{"formula": "hexagonal TiC", "sg": "P6̄m2", "case": "cell parameters taken from MoC", "xc": "WC", "calculated electronic band gap [eV]": 0.0}
{"formula": "C28H24N2O4S4", "sg": "P-1", "xc": "DFT (LDA)", "calculated electronic band gap [eV]": 1.1}
{"formula": "BaAl2Ti2O8", "sg": "P-3", "xc": "GW (G0W0 from PBEsol)", "calculated electronic band gap [eV]": 6.7}
{"formula": "orthorhombic Ta₃ZrSi₂", "sg": "Fmm2", "xc": "AM05", "calculated electronic band gap [eV]": 0.0}
{"formula": "orthorhombic PbSi₄", "sg": "Imm2", "xc": "TPSS", "calculated electronic band gap [eV]": 0.0}
{"formula": "orthorhombic ZrNbLa₄O₁₀", "sg": "Amm2", "xc": "rMS-RPBEl", "calculated electronic band gap [eV]": 0.0}
{"formula": "rhombohedral In₄NAs₂Sb", "sg": "R3m", "case": "-3% strain along the [0001] axis, no transverse cell relaxation", "xc": "DFT-HSE06", "calculated electronic band gap [eV]": 0.0}
{"formula": "rhombohedral Ti₅GaInSb₇", "sg": "R3m", "xc": "DFT (LDA)", "calculated electronic band gap [eV]": 0.0}